When a Ga atom (bonded to 4 O; 3.61 Å from the defect) at an O vacancy (charge +2; the missing O was bonded to 1 In, 1 Ga and 2 Zn; nearest metals Ga at 2.2 Å, In at 2.4 Å, Zn at 2.7 Å, Zn at 2.9 Å and Ga at 3.3 Å) in amorphous InGaZnO4 (cooled at 270 K/ps) is calculated with LAK on r²SCAN geometries (remark: such values missed their lab check; a learned potential made the glass), the ⁷¹Ga quadrupolar coupling constant C_Q is 7.5 MHz.